β-Si3N4 (0001) surface without adsorbates, Cl atom (in Cl3Hf; bonded to Hf, and to Si of the surface; one of 3 alike) of the adsorbed product of the step HfCl4 → HfCl3* + Cl*, adsorbate coverage of 0.67 per nm²; r2SCAN on r2SCAN+rVV10 geometries (remark: the surface is metastable, as it has a lower form; the product may have lower forms); Q_Bader of Cl (ground state) -0.73 e; Bader charge of Cl with the core hole (hole charge included) -0.01 e; gain in QTAIM electron population of the adsorbate due to the core hole (exaggerates the charge transfer) 0.29; max–min spread in initial-state Cl 2p3/2 chemical shifts among like atoms 0.15 eV
atomic H adsorbed on Ni/Si-terminated NiSi(111) precovered with 5.2 H per nm², surface cell area 1.16 nm²; rev-vdW-DF2 (remark: the layer rearranges into a higher form than its reference, and a lower one may exist; the search may have missed a lower arrangement of the layer); net charge of the adsorbed species by Bader analysis -0.62 e; change in work function due to adsorption 0.00 eV; ω_max of the adsorbate (harmonic) 2018 cm^-1
the gas-phase dissociative electron attachment e⁻ + MoCl4(NCMe)2 → MoCl4(NCMe)⁻ + MeCN, NCMe: acetonitrile; ωB97M-V//ωB97X-D3(BJ) (remark: not checked against measurements); thermodynamic energy threshold E_thr at 0 K -2.07 eV
adsorbed Al(C2H5)3Cl on Al/Sc-terminated Al3Sc(111); RPBE//rev-vdW-DF2 (remark: the same calculation in rev-vdW-DF2 missed its lab check); formation energy referenced to solid Al and gas-phase CH4, HCl and H2 3.78 eV
regular Si-N bond near the interface of Si3N4 on the polar faces of GaN, 1.1 Å into the amorphous Si3N4 from interface 2, the N face, (000-1), of GaN against Si3N4, total charge 0, reaction: Si-N + HF → Si-F + H-N; r2SCAN + harmonic transition-state theory (remark: one path at one site in one model; the bonds that change differ from those named; may include a change elsewhere in the stack; only H's modes are counted, with one too many at the saddle; no tunnelling; not checked against measurements); KIE (kH/kD) of the forward reaction at 125 °C 0.7; KIE (kH/kD) of the forward reaction at 400 °C 0.8; factor by which the reverse reaction is faster with hydrogen than with deuterium at 125 °C 1.0; factor by which the reverse reaction is faster with hydrogen than with deuterium at 400 °C 1.0
thermal ALD of WSi2 on the Si-terminated (112) face of WSi2 in its tetragonal structure (WCl6 pulse then SiH3N(CH3)2 pulse), doses: 10 Pa for 2 s then 100 Pa for 10 s, with 5 s purges; a mean-field microkinetic model on optB88-vdW//rev-vdW-DF2 (worse than guessing on published processes) (remark: this model missed its lab check; some by-products' volatility is assumed; saturation is unsure, as dense layers rebuild the surface; no growth of WSi2, with solid WC favoured; that may be false, as this functional puts deposition too far uphill); net growth per cycle of silicon at a deposition temperature of 100 °C 0.00 atoms/nm²; net growth per cycle of tungsten at a deposition temperature of 100 °C 0.00 atoms/nm²
dissociative electron attachment to gas-phase AsOCl3 yielding AsCl3⁻ + O; PBE0-D3(BJ)//ωB97X-D3(BJ) (remark: not checked against measurements); thermodynamic energy threshold E_thr at 0 K 1.07 eV
a free-standing (-111) film of 2 cation layers cut from monoclinic (P21/c) HfO2, with 4 H2O taken up on each face per 44 Å² cell; r2SCAN on r2SCAN+rVV10 geometries (remark: not checked against measurements); E_rel w.r.t. monoclinic P21/c bulk and H2O(g) at 0 K -286.6 meV per cation
InGaZnO4 (amorphous, low density, 5.53 g/cm³), O atom (bonded to 2 Ga and 1 Zn at 1.84 to 2.22 Å), pristine, quenched model 1; r2SCAN with semicore states (remark: such values missed their lab check; a learned potential made the glass); oxygen-17 quadrupolar coupling C_Q 4.97 MHz
nitrogen interstitial at the Σ5 (310)[001] symmetric tilt GB in NiAl (CsCl structure type), energetically preferred interstitial position, 0.78 nm² of boundary area per solute atom; r2SCAN (remark: not checked against measurements); segregation energy relative to an interstitial site in bulk NiAl (negative = favourable) -1.37 eV
gaseous SeS, name: selenium monosulfide; binary-encounter-Bethe (BEB) theory on Hartree-Fock orbitals with an ωB97M-V threshold (remark: not checked against measurements); Maxwellian electron-impact ionization rate coefficient at Te = 2 eV 4e-16 m³/s; Maxwellian electron-impact ionization rate coefficient at Te = 3 eV 2.8e-15 m³/s; Maxwellian electron-impact ionization rate coefficient at Te = 5 eV 1.6e-14 m³/s; Maxwellian electron-impact ionization rate coefficient at Te = 10 eV 6.8e-14 m³/s
planar-constrained hexagonal h-AlN with 33.3% of the cations replaced by Gd, εxx = εyy = +2% referred to the wurtzite phase's (0001) plane, one SQS realization, Al32Gd16N48; r2SCAN+rVV10; volume per cation 24.73 Å³; c/a lattice parameter ratio 1.432; half the trace of the in-plane stress tensor (tensile positive) -9.6 GPa